First-principles data

crystal	symmetry	case	method	result
Nb$_{2}$WB$_{6}$	R$\bar{3}$m	-	PBEsol+DMFT	largest lasting moment of a d shell in the paramagnet 0.070 μB; largest instantaneous moment of a d shell 1.678 μB; mass enhancement of the quasiparticles 1.040
Zr$_{2}$VMn	R$\bar{3}$m	-	PBEsol+DMFT	largest lasting moment of a d shell in the paramagnet 2.031 μB; largest instantaneous moment of a d shell 2.599 μB
Ir$_{2}$RhAg	Pmm2	-	PBEsol+DMFT	largest lasting moment of a d shell in the paramagnet 0.108 μB; largest instantaneous moment of a d shell 1.260 μB; mass enhancement of the quasiparticles 1.069
beta-Nb$_{2}$C	-	-	PBEsol+DMFT	largest lasting moment of a d shell in the paramagnet 0.090 μB; largest instantaneous moment of a d shell 1.691 μB; mass enhancement of the quasiparticles 1.087
Ni$_{2}$CuAl	I4/mmm	biaxial ε$_{∥}$ = -0.5%, (001) plane	PBEsol+DMFT	largest lasting moment of a d shell in the paramagnet 0.032 μB; largest instantaneous moment of a d shell 0.957 μB; mass enhancement of the quasiparticles 1.222
HfTi$_{2}$SiC$_{4}$	P3m1	biaxial ε$_{∥}$ = +1.6%, (0001) plane	PBEsol+DMFT	largest lasting moment of a d shell in the paramagnet 0.033 μB; largest instantaneous moment of a d shell 1.476 μB
V$_{4}$C$_{2}$AsSe	P$\bar{6}$m2	with the lattice vectors of Ti$_{4}$C$_{2}$AsSe	PBEsol+DMFT	largest lasting moment of a d shell in the paramagnet 0.391 μB; largest instantaneous moment of a d shell 1.864 μB; mass enhancement of the quasiparticles 1.356
RhCu2Ga	P4/mmm	-	PBEsol+DMFT	largest lasting moment of a d shell in the paramagnet 0.049 μB; largest instantaneous moment of a d shell 1.119 μB; mass enhancement of the quasiparticles 1.052
Cs2RuBr2Cl4	I4/mmm	-	PBEsol+DMFT	largest lasting moment of a d shell in the paramagnet 1.755 μB; largest instantaneous moment of a d shell 2.138 μB
hcp Ru	P6$_{3}$/mmc	-	PBEsol+DMFT	largest lasting moment of a d shell in the paramagnet 0.083 μB; largest instantaneous moment of a d shell 1.584 μB; mass enhancement of the quasiparticles 1.184
ZnTiO$_{3}$	P$\bar{1}$	biaxial ε$_{∥}$ = -1%, (001) plane	PBEsol+DMFT	largest lasting moment of a d shell in the paramagnet 0.049 μB; largest instantaneous moment of a d shell 1.196 μB
HfRuI$_{6}$	P$\bar{3}$1m	-	PBEsol+DMFT	largest lasting moment of a d shell in the paramagnet 0.035 μB; largest instantaneous moment of a d shell 1.202 μB
PtCo$_{4}$Pd	P2/m	with the lattice vectors of MnCo$_{4}$Pd	PBEsol+DMFT	largest lasting moment of a d shell in the paramagnet 1.166 μB; largest instantaneous moment of a d shell 1.750 μB; mass enhancement of the quasiparticles 2.830
Co$_{2}$FeZn	P4/mmm	-	PBEsol+DMFT	largest lasting moment of a d shell in the paramagnet 2.445 μB; largest instantaneous moment of a d shell 2.678 μB
LiRhF$_{6}$	R$\bar{3}$	-	PBEsol+DMFT	largest lasting moment of a d shell in the paramagnet 1.671 μB; largest instantaneous moment of a d shell 2.032 μB
rhombohedral V$_{2}$O$_{3}$	-	-	PBEsol+DMFT	largest lasting moment of a d shell in the paramagnet 1.629 μB; largest instantaneous moment of a d shell 2.062 μB; mass enhancement of the quasiparticles 4.904